Computed values

With r2SCAN+rVV10, we obtain for Nb₂MoTe₄ (P6₃/m, No. 176) an atomic volume of 25.5 Å3/atom.